First-principles data

Formula; Case; Theory; Remark; Result
β-trisilicon tetranitride; In dopant on a Si site, q = -3, In relaxed into a vacancy–In_i-like complex, phonon–electron scattering omitted, n_def = 1 × 10^20 cm^-3, directional avg.; r²SCAN + T-matrix and Boltzmann transport; "this method missed its lab check on dopants that give free carriers; the defect's scattering is probably a little low; this method makes the pure crystal's conductivity far too high"; "LTC at 300 K with a 20 nm boundary MFP 15.2 W/mK; LTC at 300 K with a 100 nm boundary MFP 25.9 W/mK; LTC at 300 K with a 1000 nm boundary MFP 38.4 W/mK"
a-Ga2O3; "Ga atom (neighbours O at 1.90, 1.90, 1.92 and 1.98 Å; H at 1.67 Å; nearest metal Ga at 2.74 Å; 1.67 Å from the defect) at an O vacancy holding two H (charge 0; as two H on metals; the missing O was bonded to 4 Ga; nearest metals Ga at 1.8 Å, Ga at 2.1 Å, Ga at 2.2 Å, Ga at 2.3 Å and Ga at 3.2 Å)"; LAK ΔSCF on r²SCAN geometries; "not checked against measurements; a learned potential made the glass"; Ga 2p core-level binding energy shift relative to the Ga average in the defect-free film -0.18 eV
180° domain boundary on (10-10) in wurtzite ZnS; IDB* wall with zigzag geometry; r²SCAN+rVV10; this method missed its lab check; expansion normal to the domain wall 7 pm
the gas-phase ion-pair formation e⁻ + SiBr(OMe) → SiBr⁺ + OCH3⁻ + e⁻; -; ωB97M-V//ωB97X-D3(BJ); not checked against measurements; thermochemical threshold at 0 K 10.42 eV
amorphous WO3 slab with a surface OH density of 4.1 per nm², modeling the native oxide on tungsten; "reaction Hf(NMe2)4 → HfC8H24N4(H2)* (in which the surface's O-H bond parts, with what it took from the surface in brackets; Hf(NMe2)4 = tetrakis(dimethylamido)hafnium) at a full inhibitor layer of (dimethylamino)trimethylsilane (bound by SiMe3(NMe2) + H* → SiC3H9* + C2H7N; 2.7 per nm²), less one molecule per cell,, surface cell area 1.46 nm²"; optB88-vdW//r²SCAN+rVV10; "not checked against measurements; an unconfirmed saddle; one patch of a glass that a learned potential made"; "transition-state level, with the zero of energy at the separated reactants -0.03 eV; barrier height measured from the adsorbed state 1.00 eV"
Na on Ru's site in amorphous Ru50Ta50; mean over sites; r2SCAN; a learned potential made the glass; "Bader charge on the Na atom 0.70 e; Bader atomic volume of Na 6.4 Å3; magnetic moment on Na 0.0 Bohr magnetons; NN distance around Na 2.61 angstrom"
N on O's site in amorphous In-Ga-Zn oxide (In:Ga:Zn = 2:1:2); at an O site originally bonded to Zn at 1.96 Å, In at 2.10 Å, In at 2.18 Å, In at 2.33 Å; DD-PBE0; "a learned potential made the glass; not checked against measurements, and a related check on crystals missed; one site in one model; may include the glass's own relaxation; includes a lasting rearrangement of the glass"; "transition level (1+/1−) below E_c 0.67 eV; transition level (1+/1−) above E_v 2.57 eV"
(110)-oriented Si with H surface termination; band of the Si-H stretch of SiH bonded to Ge and two Si (2 modes per cell) at the reacting site before the step H* + H* → H2(g) (at two bonded surface atoms (Si-H and Ge-H)), 1.3 nm² surface cell; r²SCAN+rVV10; -; "average length of the stretching bonds 1.494 angstrom; Cartesian force constant of the bonded pair projected onto the bond axis 15.9 eV/Å²"